{"compound": "clean (0001) surface of titanium", "system": "surface Ti atom (bonded to 2 H and 9 Ti, and to 2 C and Si of the adsorbate; 0.5 Å above the adsorbate-free surface's top heavy atom) beside reacted SiMe3Cl (split into C3H7Si (on Ti), 2 × H (on Ti) and Cl (on Ti)), coverage 0.84 × 10¹⁴ cm⁻²", "method": "r2SCAN on r2SCAN+rVV10 geometries", "remark": "other products may be lower", "ground-state QTAIM charge of Ti [e]": 1.11, "Bader charge on Ti in the core-hole state, including the charge of the hole [e]": 0.64}
{"compound": "molybdenum silicide (MoSi2)", "space_group": "I4/mmm, #139", "system": "(001) cleavage through a layer of substitutional Ti on Mo sites, C11b structure, 2.44 Ti per nm² or 1 per 4 primitive cells of the plane, neutral cell, cut between atomic planes 1.33 Å apart, with Si outermost on both sides, with Ti in the crystal before cleaving", "method": "r²SCAN", "q_Bader(Ti) [e]": 1.19, "nearest Ti–Si separation [Å]": 2.615, "elongation along the sheet normal [Å]": 0.04}